First-principles data

At the HSE06 level, Bi on Al's site in MgAl2O4 spinel (with the pure elements as reservoirs) (remark: not checked against measurements) shows a defect formation enthalpy with the Fermi energy at midgap of 8.43 eV, a defect charge state q (EF at midgap) of 0.00 e, a formation energy at the VBM for charge state +2 of 3.30 eV, a formation energy at the VBM for charge state +1 of 5.78 eV, a formation energy at the VBM for charge state 0 of 8.43 eV and a formation energy at the VBM for charge state -2 of 20.80 eV.
According to rev-vdW-DF2//r2SCAN+rVV10, the reaction Pd(CH3CN)* + CH3CN(g) → Pd(CH3CN)2* at a top Pd atom (originally bonded to 4 Cl) on α-PdCl₂ (110) surface (1.55 nm^2 surface supercell) (remark: not checked against measurements; a state may be metastable) has an energy change on ligand uptake of -0.61 eV.